Computed values

MgCdZn2S4 (space group I-42m), -0.75% uniaxial strain along [110]; r2SCAN; volume: 21.6 Å³/atom
Zr2NTe (space group P63/mmc, no. 194); HSE06; volume: 17.4 Å³/atom
intermetallic CuAg (space group P-6m2, no. 187); LDA; volume: 13.7 Å³/atom
ordered Si0.125Ge0.875 (space group P-4m2, no. 115), at 4 GPa; PBEsol; volume: 21.5 Å³/atom
ZrTe2S6 (space group C2/m), -3% biaxial strain in the (001) plane; PET-OMat-S+D3(BJ) (machine-learned potential); volume: 22.6 Å³/atom
TiMoSi2 (space group Pmm2); MS1; volume: 14.5 Å³/atom
lanthanum gallium selenide (LaGaSe2) (space group P21, no. 4), at 1 GPa; r2SCAN; volume: 24.8 Å³/atom
strontium vanadium fluoride (SrVF6) (space group R-3m, no. 166); r2SCAN; volume: 12.7 Å³/atom
scandium manganese silicide (ScMn2Si2) (space group I4/mmm, no. 139); HSE06 (remark: doubtful); volume: 16.7 Å³/atom
Ti2Ir2NiCuAl2 (space group P-4m2, no. 115); LAK; volume: 14.1 Å³/atom
intermetallic V2WMo2 (space group R-3m, no. 166); SevenNet-l3i5 (machine-learned potential); volume: 14.8 Å³/atom
intermetallic W2RhCu (space group I4/mmm, no. 139); PBEsol; volume: 14.1 Å³/atom